First-principles data

We ran r²SCAN on Al at the Mg position (Al(Mg)) in Mg₃Pd₂Ag₃ (space group No. 189) (1 in every 9 substituted) and found that its lattice constant a is 7.284 Å, its lattice constant c is 2.963 Å, its mean distance from the doped site to its 12 nearest neighbours is 2.851 Å and its change in volume per atom is -1.160 %.
When Ca at the La position (Ca(La)) (8-fold site) in SrMg₄La₅ (space group No. 123) (1 in every 20 substituted) is calculated with r²SCAN, the lattice constant a is 4.018 Å, the lattice constant c is 21.42 Å, the mean distance from the doped site to its 8 nearest neighbours is 3.450 Å and the change in volume per atom is 0.153 %.
We ran r²SCAN on Li at the Mg position (Li(Mg)) in MgAuCuO₄ (space group No. 74) (1 in every 4 substituted) and found that its lattice constant a is 5.412 Å, its lattice constant b is 5.801 Å, its lattice constant c is 11.81 Å, its mean distance from the doped site to its 4 nearest neighbours is 1.986 Å and its change in volume per atom is -0.630 %.
We ran r²SCAN on N at the O position (N(O)) in CsK₄CuO₂Se (space group No. 123) (1 in every 8 substituted) and found that its lattice constant a is 5.314 Å, its lattice constant c is 9.346 Å, its mean distance from the doped site to its nearest neighbour is 1.728 Å and its change in volume per atom is 0.774 %.
We ran r²SCAN on Ga₄Al₄N₇As (space group No. 8) and found that its lattice constant a is 21.96 Å, its lattice constant b is 3.241 Å and its lattice constant c is 5.643 Å.
When ordered ZrPtS₁.₅Se₂.₅ (space group No. 6) is calculated with r2SCAN+rVV10, the lattice constant a is 6.387 Å, the lattice constant b is 3.689 Å, the lattice constant c is 11.44 Å, the density is 6.555 g/cm³, the mean distance to the nearest neighbour is 2.533 Å and the β of the conventional cell is 90.03 °.
We ran HSE06 on vanadium at the Sn position in BaLa₂SnO₆ (space group No. 14) (1 in every 4 substituted) and found that its lattice constant a is 5.789 Å, its lattice constant b is 6.306 Å, its lattice constant c is 10.47 Å, its mean distance from the doped site to its 6 nearest neighbours is 1.986 Å and its change in volume per atom is -1.594 %.
We ran r²SCAN on La₈Bi₃Te₄Se (space group No. 166) and found that its lattice constant a is 9.217 Å and its lattice constant c is 22.55 Å.
We ran r²SCAN on Ca substituting for La in LaYO3 (space group Imma) (1 in 6) and found that its lattice constant a is 6.004 Å, its lattice constant b is 8.708 Å, its lattice constant c is 5.926 Å, its mean distance from the doped site to its 5 nearest neighbours is 2.397 Å and its change in volume per atom is 0.207 %.
We ran r²SCAN on V₇Ge (space group No. 200) and found that its lattice constant a is 4.740 Å.
We ran r²SCAN on Ti₃CrN₄ (space group No. 65) and found that its lattice constant a is 5.951 Å, its lattice constant b is 8.439 Å, its lattice constant c is 2.991 Å, its density is 5.563 g/cm³, its mean distance to the nearest neighbour is 2.101 Å and its mean distance from Cr to its 6 nearest neighbours is 2.092 Å.
We ran PBEsol on CaLa₂O₄ (space group No. 227) and found that its lattice constant a is 10.07 Å.
When K₃TaSeTe₃ (space group No. 160) is calculated with HSE06, the lattice constant a is 12.29 Å and the lattice constant c is 7.102 Å.
When Ta at the Ge position (Ta(Ge)) in CuAl2-type FeGe₂ (1 in every 16 substituted) is calculated with r²SCAN, the lattice constant a is 5.930 Å, the lattice constant c is 4.924 Å, the mean distance from the doped site to its 15 nearest neighbours is 2.881 Å and the change in volume per atom is 0.507 %.
We ran HSE06 on Se at the Cl position (Se(Cl)) (next to 2 Cd and 2 Sr) in SrPbCdO₂Cl₂ (space group No. 8) (1 in every 8 substituted) and found that its lattice constant a is 12.24 Å, its lattice constant b is 3.935 Å, its lattice constant c is 7.477 Å, its mean distance from the doped site to its 4 nearest neighbours is 3.003 Å and its change in volume per atom is 0.663 %.
When a 2D slab of Sn₂PtS₆ is calculated with HSE06, the lattice constant a is 3.617 Å, the lattice constant b is 18.70 Å and the height between the outermost atoms is 2.950 Å.